1. CH3Br_ads on molybdenum (321): detailed balance with unit sticking on r²SCAN+rVV10//rev-vdW-DF2 (remark: the same calculation in rev-vdW-DF2 missed its lab check on binding energies) log₁₀ of the desorption rate coefficient in s⁻¹ at 200 °C 3.0, log₁₀ of the desorption rate coefficient in s⁻¹ at 300 °C 5.0, log₁₀ of the desorption rate coefficient in s⁻¹ at 400 °C 6.4
2. CO2 adsorbed on the Si-terminated (10-11) surface of hexagonal MoSi2: detailed balance with unit sticking on optB88-vdW//rev-vdW-DF2 (remark: the same calculation in rev-vdW-DF2 missed its lab check on binding energies) log₁₀ of the desorption rate coefficient in s⁻¹ at 200 °C 10.7, log₁₀ of the desorption rate coefficient in s⁻¹ at 300 °C 11.8, log₁₀ of the desorption rate coefficient in s⁻¹ at 400 °C 12.5
3. SiClF3 surface species on a TaSi2(10-12) slab with silicon termination: detailed balance with unit sticking on r²SCAN+rVV10//rev-vdW-DF2 (remark: the same calculation in rev-vdW-DF2 missed its lab check on binding energies) log₁₀ of the desorption rate coefficient in s⁻¹ at 200 °C 12.9, log₁₀ of the desorption rate coefficient in s⁻¹ at 300 °C 13.3, log₁₀ of the desorption rate coefficient in s⁻¹ at 400 °C 13.5
4. Rh(acac)(cod) adsorbed on Rh(111), acac: acetylacetonate, cod: 1,5-cyclooctadiene: detailed balance with unit sticking on r²SCAN+rVV10//rev-vdW-DF2 (remark: the same calculation in rev-vdW-DF2 missed its lab check on binding energies; the slab's lower magnetic state isn't used) log₁₀ of the desorption rate coefficient in s⁻¹ at 200 °C -16.0, log₁₀ of the desorption rate coefficient in s⁻¹ at 300 °C -9.7, log₁₀ of the desorption rate coefficient in s⁻¹ at 400 °C -5.3
5. Si3H8 adsorbed at the Ni-terminated (100) face of δ-Ni2Si, with axes b < a < c: detailed balance with unit sticking on RPBE//rev-vdW-DF2 (remark: the same calculation in rev-vdW-DF2 missed its lab check on binding energies; an adsorbate has partly split) log₁₀ of the desorption rate coefficient in s⁻¹ at 200 °C -4.6, log₁₀ of the desorption rate coefficient in s⁻¹ at 300 °C -0.5, log₁₀ of the desorption rate coefficient in s⁻¹ at 400 °C 2.4
6. SiCl3CH3_ads on copper (111): detailed balance with unit sticking on rev-vdW-DF2 (remark: this method missed its lab check on binding energies) log₁₀ of the desorption rate coefficient in s⁻¹ at 200 °C 12.3, log₁₀ of the desorption rate coefficient in s⁻¹ at 300 °C 12.8, log₁₀ of the desorption rate coefficient in s⁻¹ at 400 °C 13.2
7. cyclic surface species cyclo[C(CH2CH3)(SiI3)CHCHCHCH] on the mixed nickel/silicon-terminated NiSi(111) face: detailed balance with unit sticking on rev-vdW-DF2 (remark: this method missed its lab check on binding energies) log₁₀ of the desorption rate coefficient in s⁻¹ at 200 °C 1.4, log₁₀ of the desorption rate coefficient in s⁻¹ at 300 °C 4.8, log₁₀ of the desorption rate coefficient in s⁻¹ at 400 °C 7.2
8. HN(CH3)2 adsorbed on N-terminated ε-TaN(10-11): detailed balance with unit sticking on r²SCAN+rVV10//rev-vdW-DF2 (remark: the same calculation in rev-vdW-DF2 missed its lab check on binding energies) log₁₀ of the desorption rate coefficient in s⁻¹ at 200 °C -4.4, log₁₀ of the desorption rate coefficient in s⁻¹ at 300 °C -0.7, log₁₀ of the desorption rate coefficient in s⁻¹ at 400 °C 1.8
9. CH3C(CH2)CH3 surface species on a Mo5Si3(110) slab with silicon termination: detailed balance with unit sticking on rev-vdW-DF2 (remark: this method missed its lab check on binding energies) log₁₀ of the desorption rate coefficient in s⁻¹ at 200 °C 4.0, log₁₀ of the desorption rate coefficient in s⁻¹ at 300 °C 6.3, log₁₀ of the desorption rate coefficient in s⁻¹ at 400 °C 8.0
10. SiF4 adsorbed on Si-terminated NbSi2(10-12): detailed balance with unit sticking on r²SCAN+rVV10//rev-vdW-DF2 (remark: the same calculation in rev-vdW-DF2 missed its lab check on binding energies) log₁₀ of the desorption rate coefficient in s⁻¹ at 200 °C 12.5, log₁₀ of the desorption rate coefficient in s⁻¹ at 300 °C 12.8, log₁₀ of the desorption rate coefficient in s⁻¹ at 400 °C 13.0
11. SiH4 on Si/Ti-terminated Ti5Si3(0001): detailed balance with unit sticking on optB88-vdW//rev-vdW-DF2 (remark: the same calculation in rev-vdW-DF2 missed its lab check on binding energies; the program warned about an electronic state) log₁₀ of the desorption rate coefficient in s⁻¹ at 200 °C -7.5, log₁₀ of the desorption rate coefficient in s⁻¹ at 300 °C -3.3, log₁₀ of the desorption rate coefficient in s⁻¹ at 400 °C -0.4
12. CpH adsorbed on Ru(10-15): detailed balance with unit sticking on r²SCAN+rVV10//rev-vdW-DF2 (remark: the same calculation in rev-vdW-DF2 missed its lab check on binding energies) log₁₀ of the desorption rate coefficient in s⁻¹ at 200 °C -15.7, log₁₀ of the desorption rate coefficient in s⁻¹ at 300 °C -9.9, log₁₀ of the desorption rate coefficient in s⁻¹ at 400 °C -5.9
13. Al(CH3)2Cp adsorbed on Al-terminated RuAl(100): detailed balance with unit sticking on rev-vdW-DF2 (remark: this method missed its lab check on binding energies) log₁₀ of the desorption rate coefficient in s⁻¹ at 200 °C 2.5, log₁₀ of the desorption rate coefficient in s⁻¹ at 300 °C 5.5, log₁₀ of the desorption rate coefficient in s⁻¹ at 400 °C 7.5
14. Ti(CH3)Cl3 on the Si-terminated C49-TiSi2(021) surface (a < c < b): detailed balance with unit sticking on optB88-vdW//rev-vdW-DF2 (remark: the same calculation in rev-vdW-DF2 missed its lab check on binding energies) log₁₀ of the desorption rate coefficient in s⁻¹ at 200 °C 10.7, log₁₀ of the desorption rate coefficient in s⁻¹ at 300 °C 11.6, log₁₀ of the desorption rate coefficient in s⁻¹ at 400 °C 12.2
15. Al(CH3)2Cl adsorbed on an aluminum-terminated γ-TiAl(110) slab: detailed balance with unit sticking on optB88-vdW//rev-vdW-DF2 (remark: the same calculation in rev-vdW-DF2 missed its lab check on binding energies) log₁₀ of the desorption rate coefficient in s⁻¹ at 200 °C 4.9, log₁₀ of the desorption rate coefficient in s⁻¹ at 300 °C 7.1, log₁₀ of the desorption rate coefficient in s⁻¹ at 400 °C 8.7
16. IrCl(CO)3_ads on iridium (111): detailed balance with unit sticking on optB88-vdW//rev-vdW-DF2 (remark: the same calculation in rev-vdW-DF2 missed its lab check on binding energies) log₁₀ of the desorption rate coefficient in s⁻¹ at 200 °C -15.6, log₁₀ of the desorption rate coefficient in s⁻¹ at 300 °C -9.7, log₁₀ of the desorption rate coefficient in s⁻¹ at 400 °C -5.6